First-principles data

Formula, System, Theory, Remark, Result
added K atom in a-ZrSiO4, Fermi energy at midgap, r²SCAN+rVV10 on r²SCAN geometries, not checked against measurements; a learned potential made the glass, most stable charge state 1 e
[As(OH)3](aq) + C3H4O4(aq) = [As(C3H3O4)(OH)2](aq) + H2O, "ligand, in any protonation state: malonate", ωB97M-V/SMD//B3LYP-D4 with no outer waters, "not checked against measurements, and ωB97M-V/SMD's mean absolute error on binding constants is 8.1 log units", log10 of the equilibrium constant at 25 °C -1.5; standard Gibbs energy of reaction at 25 °C 8.6 kJ/mol